## In2Ga2As3Sb [R3m], (11-20) surface, 10.6 Å film
PET-MAD-S 1.6 (machine-learned potential) results
surface energy γ: 0.6 J/m²

## CoAl4 intermetallic [I4/m, #87], (001) facet, 5.7 Å thin film
DFT-PBEsol results
surface energy γ: 1.4 J/m²

## ordered LiZnP0.5As0.5 [R3m, #160], (11-20) facet, 6.2 Å thin film
DFT-PBE results
surface energy γ: 0.5 J/m²

## TiTaC2 (titanium tantalum carbide) [R-3m, #166], (11-20) facet, 7.7 Å thin film
SevenNet-l3i5 (machine-learned potential) results
surface energy γ: 3.0 J/m²

## orthorhombic PtSi, (010) facet, 7.2 Å thin film
DFT (LDA) results
remark: doubtful: it includes the strain energy of another functional's geometry
surface energy γ: 1.9 J/m²

## RuRh [C2/m], (001) surface, 16.5 Å film
rev-vdW-DF2 results
remark: doubtful: it includes the strain energy of another functional's geometry
surface energy γ: 2.9 J/m²

## sphalerite-type CdSe, (110) facet, 4.3 Å thin film
PBEsol+D3(BJ) results
remark: doubtful: it includes the strain energy of another functional's geometry
surface energy γ: 0.5 J/m²

## InBP2 [R3m, #160], (11-20) facet, 5.4 Å thin film
DFT-PBEsol results
surface energy γ: 0.2 J/m²

## CoPtNi intermetallic [P3m1, #156], (11-20) facet, 3.9 Å thin film
MACE-MPA-0 (machine-learned potential) results
surface energy γ: 2.1 J/m²

## Ir2AlSi2 (iridium aluminum silicide) [P-3m1, #164], (10-10) facet, 3.6 Å thin film
DFT-PBEsol results
surface energy γ: 2.2 J/m²

## Fe3Co intermetallic [Pmma, #51], (100) facet, 5.9 Å thin film
DFT (LDA) results
remark: doubtful: it includes the strain energy of another functional's geometry
surface energy γ: 3.3 J/m²

## CoNiAl2 intermetallic [P2_1, #4], (001) facet, 4.6 Å thin film
EAM (force field) results
surface energy γ: 2.6 J/m²

## ferroelectric LiTaO3 [R3c], (11-20) surface, 10.3 Å film
DFT-PBE results
remark: doubtful: it includes the strain energy of another functional's geometry
surface energy γ: 1.1 J/m²

## Na [P63/mmc], (0001) surface, 9.3 Å film
RPBE results
remark: doubtful: it includes the strain energy of another functional's geometry
surface energy γ: 0.2 J/m²
expt.: Na (Im-3m): mean surface energy 0.28 J/m²

## ordered Cd0.5Hg0.5Te [R3m, #160], (11-20) facet, 9.2 Å thin film
rVV10 results
remark: doubtful: it includes the strain energy of another functional's geometry
surface energy γ: 0.3 J/m²

## InAlBi2 [R-3m], (11-20) surface, 8.5 Å film
PET-OMat-S (machine-learned potential) results
surface energy γ: 0.3 J/m²